Computed values

compound, space group, theory, result
La3OS2, P-3m1, r²SCAN, Drude plasma energy ħΩ_p 4.14 eV; root-mean-square Fermi velocity 5.56 ×10⁵ m/s; electrical resistivity times electron MFP 17.2 ×10⁻¹⁶ Ω m²; smallest principal plasma frequency 3.51 eV; highest plasma frequency ω_p in any direction 5.18 eV; ρλ product along the best axis 12.1 ×10⁻¹⁶ Ω m²
Au8Y, I4/mmm, r²SCAN, average Y Bader charge 1.88 e; average Au Bader charge -0.23 e